DFT results

According to HSE06 on r²SCAN geometries, an O atom (bonded to 4 In; 3.16 Å from the defect) at interstitial H (charge +1; as a hydroxyl; nearest metals Zn at 2.4 Å, Zn at 2.6 Å, In at 2.7 Å, In at 2.9 Å and In at 2.9 Å) in In-Zn-O in the amorphous phase (In:Zn at. ratio 2:1) (remark: such values missed their lab check; a learned potential made the glass) has a C_Q (e²qQ/h) of ¹⁷O of -2.98 MHz.
At the DD-PBE0 on HSE06 geometries level, Al on the Y site paired with a vacancy on the O sublattice in cubic Y₂O₃ (Ia-3) (charge +1, spin 1/2, on the Y site with 6 O at a mean 2.28 Å, about C1 symmetry, nucleus: O with 1 Al at 1.88 Å and 3 Y at 2.39 to 2.55 Å, 4.38 Å from the atom with the most spin) shows a Fermi contact hyperfine coupling a_iso of ¹⁷O of -12.5 MHz, a ¹⁷O anisotropic hfi parameter (A∥ − a)/2 of -1.78 MHz, a ¹⁷O CQ of -2.73 MHz and a Voronoi spin population of the atom of 0.027 electrons.
According to ωB97M-V/SMD//B3LYP-D4, the Si–H bond-breaking reaction of the model silicon cluster Si(SiH₃)₃-H with OH⁻ in water (1 further explicit water, etchant at 1 mol/L, associative path) (remark: this method missed its lab check; with so few waters the separated reactants lie too high, so the etchant seems too reactive) has a ΔE_elec of the reactant complex vs. separated reactants of -14.2 kJ/mol, a TS1 electronic energy relative to the free reactants (Si-O bond forms) of -20.7 kJ/mol, an electronic energy ΔE of the addition intermediate referenced to the free reactants of -42.5 kJ/mol, an electronic energy change from the separated reactants to the second transition state, in which the Si–H bond is cleaved and H is transferred of 7.1 kJ/mol and an E_elec(PC) rel. to isolated reactants of -82.4 kJ/mol.
According to r²SCAN, Al on the Si site paired with O on the N site in beta-Si₃N₄ (3-fold Si-coordinated N site, mean distance 1.73 Å, total magnetic moment 0 μB for q = 0 and 1 μB for q = -1) (remark: one charge is never the lowest (negative U); from an extrapolated curve; such values missed their lab check) has a reorganisation energy λ for q = -1, starting at the q = 0 equilibrium geometry of 2.40 eV.
According to r²SCAN+rVV10, an isolated Mg adatom on the bare TaC(100) surface has a shortest interatomic distance to C at the equilibrium adsorption site (lowest in energy) of 2.18 Å, an elevation above the unadsorbed surface's outermost atom at the energetically lowest site of 2.15 Å, a q_Bader at the most stable adsorption site of 0.77 e and an abs(μ_spin) on the adatom (Hirshfeld, lowest site) of 0.00 Bohr magnetons.
According to HSE06, Sb on Si's site next to a vacancy of Si in diamond cubic Si (Fd-3m) (in its lowest form at each charge) (remark: the spin is unsure) has a ΔE^f (q = -1, EF = Ev, hydrostatic, ΔV/V0 = -1.5%) of -118 meV, a ΔE^f (q = -1, EF = Ev, hydrostatic, ΔV/V0 = +1.5%) of 104 meV, a formation energy at -1% strain under [110] uniaxial stress relative to the unstrained crystal, charge state -1, energetically most favourable orientation, Fermi level at the valence band maximum of -211 meV and a formation energy at +1% strain under [110] uniaxial stress relative to the unstrained crystal, charge state -1, energetically most favourable orientation, Fermi level at the valence band maximum of -81 meV.
At the HSE06 on r²SCAN geometries level, an O atom (bonded to 4 Zn at 1.95 to 2.05 Å) in Ga-Zn-O in the amorphous phase (Ga:Zn at. ratio 1:5) (pristine, quenched model 4) (remark: such values missed their lab check; a learned potential made the glass) shows a C_Q (e²qQ/h) of ¹⁷O of -0.65 MHz.
At the r²SCAN on r²SCAN+rVV10 geometries level, a surface O atom (bonded to 2 Hf; 0.7 Å below the adsorbate-free surface's top heavy atom) beside the adsorbed product of the step O-H* + (O)2Hf(NEtMe)2* → (O)3Hf(NEtMe)* + HNEtMe (earlier: Hf(NEtMe)4 binds at O-H and loses NEtMe as HNEtMe, then the grafted group loses NEtMe as HNEtMe to another O-H) on hydroxylated (001) face of monoclinic-phase HfO₂ bearing 7.6 bridging OH groups per square nanometer (coverage 0.95 × 10¹⁴ cm⁻²) (remark: the product may have lower forms) shows a Q_Bader of O (ground state) of -1.25 e and a Bader charge on core-ionised O, counting the hole's positive charge of -0.74 e.
According to HSE06 on r²SCAN geometries, an O atom (bonded to 1 In and 2 Ga; 2.92 Å from the defect) at interstitial H (charge -1; as a hydroxyl; nearest metals Ga at 2.3 Å, Zn at 2.6 Å, In at 2.7 Å, Ga at 2.7 Å and Ga at 3.0 Å) in amorphous indium gallium zinc oxide with an atomic ratio of In:Ga:Zn = 3:2:1 (remark: such values missed their lab check; a learned potential made the glass; it may ionize in a larger cell; metals trap two of the electrons, and in HSE06 such forms are almost never as stable as charge +1) has a C_Q (e²qQ/h) of ¹⁷O of 5.28 MHz.
At the DD-RSH-CAM level, K on Ga's site in luzonite Ga3AlAs4 (P-43m) (an ordered alloy) shows a most positive stable charge state of 1 e and a lowest stable net charge of -2 e.
At the r²SCAN level, Be on the In site paired with a vacancy on the P sublattice in InP (charge +2, C3v symmetry, atom: the defect's Be, with 3 P as neighbours) (remark: the defect has a further local mode, which wasn't calculated; further local modes may be missing) shows a highest local vibrational mode (LVM) frequency with only this atom allowed to move of 519 cm⁻¹, an Einstein wavenumber along the intermediate principal axis (all other atoms fixed) of 519 cm⁻¹ and an Einstein-oscillator wavenumber ν̃_E for one atom vibrating along its axis of smallest force constant in an otherwise rigid lattice of 327 cm⁻¹.
At the B3LYP-D4/C-PCM level, the first intermediate in the aqueous cleavage of the Si-O bond of Si(NH2)(OH)2-OSiH3 (a cluster model of silicon oxynitride) by two HF (3 further explicit waters, etchant at 1 mol/L, its parts already together, associative path; at this point: adduct) shows a silicon–oxygen separation along the bond to the leaving group of 1.655 Å, a Si-F bond length (entering group) of 1.711 Å and an angle between the newly formed bond and the leaving-group bond of 93 deg.
According to HSE06 on r²SCAN geometries, an O atom (bonded to 4 Ga; 2.92 Å from the defect) at an O vacancy holding two H (charge +2; as one H on metal and a hydroxyl; the missing O was bonded to 2 Ga and 1 Zn; nearest metals Ga at 1.8 Å, Ga at 1.9 Å, Zn at 3.2 Å, Ga at 3.4 Å and Ga at 3.5 Å) in amorphous Ga-Zn oxide (Ga:Zn = 2:1) (remark: such values missed their lab check; a learned potential made the glass) has a C_Q (e²qQ/h) of ¹⁷O of -1.64 MHz.
According to HSE06//r²SCAN+rVV10, the reaction F(g) → F(surface) on initially bare 4H-SiC(11-20) after adsorption of 29.8 F per nm² (cell area 1.07 nm²) (remark: r2SCAN+rVV10 missed its lab check on metals; a rebuilt layer, which a real surface needn't reach) has an integral reaction energy at this coverage, averaged from zero coverage of -4.62 eV.
According to BEEF-vdW on rescaled rev-vdW-DF2 geometries, F in-diffusion at Ni/Si-terminated NiSi(111) (b<a<c axes, the most weakly bound of 4 adsorbed F atoms per cell (5.2 atoms/nm²), the others staying on the surface, from the minimum-energy site in the 0–2.15 Å depth range to the minimum-energy site in the 2.15–4.3 Å depth range) (remark: not checked against measurements; metastable, as a structure with another adatom moved lies lower) has an overall ΔE‡ (no ZPE correction) of 0.49 eV.
According to HSE06, Zr on the Ga site paired with the O self-interstitial in β-Ga₂O₃ (C2/m) (charge 0, spin 1/2, on the Ga site with 6 O at a mean 2.00 Å, about C1 symmetry, nucleus: Zr with 7 O at 2.05 to 2.24 Å, part of the defect, 2.08 Å from the atom with the most spin) (remark: this charge is never the stable one) has a ⁹¹Zr quadrupole coupling constant CQ of -33.1 MHz, a η_EFG of 0.77, a Voronoi spin population of the atom of -0.015 electrons, a PAW-sphere s spin population of the atom of -0.003 electrons, a p contribution to the site's PAW-sphere spin magnetisation of -0.001 electrons and a d-projected spin magnetization within the atom's PAW sphere of -0.012 electrons.
According to HSE06-D3(BJ)//r²SCAN+rVV10, the reaction La(HCOO)3* → La vacancy + La(HCOO)3(g) at a top La atom (originally bonded to 8 Cl) on LaCl₃ (10-10) (cell area 1.96 nm²) (remark: not checked against measurements) has an E_des(etch product) of 4.99 eV.
According to HSE06 on r²SCAN geometries, an In atom (neighbours O at 2.13, 2.15, 2.16 and 2.17 Å; H at 1.86 Å; nearest metal In at 3.30 Å; 1.86 Å from the defect) at an O vacancy holding one H (charge -1; as H on metal; the missing O was bonded to 4 In; nearest metals In at 2.0 Å, In at 2.4 Å, Zn at 2.6 Å, In at 2.8 Å and In at 2.8 Å) in amorphous indium gallium zinc oxide with an atomic ratio of In:Ga:Zn = 10:1:1 (remark: such values missed their lab check, which had only other elements; a learned potential made the glass; it may ionize in a larger cell; metals trap two of the electrons, and in HSE06 such forms are almost never as stable as charge +1; includes a lasting rearrangement of the glass) has a ¹¹⁵In quadrupole coupling C_Q (eQV_zz/h) of 283 MHz and a quadrupolar asymmetry of 0.31.
According to HSE06, an N vacancy with added F near the interface of Si3N4 on the polar faces of GaN (1.4 Å into the amorphous Si3N4 from interface 2, the N face, (000-1), of GaN against Si3N4) (remark: one site in one model; shallow levels aren't counted) has an energetically favoured charge state with EF at the top of the GaN valence band of 2 e and an equilibrium charge state with EF at the conduction band edge of GaN of 0.00 e.
At the ωB97M-V/SMD//B3LYP-D4 level, the wet-etch step in which aqueous F⁻ together with NH₄⁺ breaks the Si-Ge bond of SiH₂(GeH₃)-GeH₃ (cluster model for SiGe) (3 extra explicit H2O, [preassociated etchant] = 1 M, associative mechanism) (remark: this method missed its lab check) shows a ΔG(separated reactants → product complex) at 25 °C of -13.8 kJ/mol.
According to r²SCAN+rVV10, a loss peak (mostly the antisymmetric C-H stretch of CH3 bonded to Si) in the infrared difference spectrum (after less before, reacting groups only, field normal to the surface, 20 cm-1 line width) of the step O-SiMe3* + GaMe3 → O-GaMe2* + SiMe4 (earlier: SiMe3(NMe2) binds at O-H and loses NMe2 as HNMe2) on α-cristobalite SiO₂(101) with a single-silanol density of 4.9 nm⁻² (simulation cell of 1.6 nm²) (remark: not checked against measurements; the product may have lower forms) has an IIR lost per cell (one line of equal height) of 13 km/mol.
At the r²SCAN+rVV10 level, the reaction Ge-H* + WF6 → Ge-F* + WHF5 (ligand's swap with surface hydrogen) on Ge(100)-(2×1), with one H on each dimer atom (1.28 nm² cell) shows a ΔZPE‡ (transition state minus adsorbed state) of 0.04 eV, a change in the transition-state energy on including ZPE, versus separated reactants of 0.04 eV, a ZPE(adsorbed state before reaction) − ZPE(separated reactants) of 0.00 eV and a ZPE(separated products) − ZPE(separated reactants) of 0.03 eV.
At the PBEsol on rescaled r²SCAN geometries level, the Ni-O pair (Ni on Ru's site and interstitial O) in Ru (P63/mmc) (96-site supercell) (remark: not checked against measurements) shows a binding energy of the lowest-energy configuration found (positive = attractive) of 0.731 eV.
According to PBEsol on HSE06 geometries, N on the O site paired with N on the O site in HfSiO₄ (I4₁/amd) (charge +1, spin 1/2, about C1 symmetry, nucleus: O with 1 Si at 1.61 Å and 2 Hf at 2.13 to 2.30 Å, 2.83 Å from the atom with the most spin) (remark: a lower, rearranged state exists) has a Fermi contact hyperfine coupling a_iso of ¹⁷O of -2.71 MHz, a ¹⁷O anisotropic hfi parameter (A∥ − a)/2 of -3.16 MHz and a Voronoi spin population of the atom of 0.018 electrons.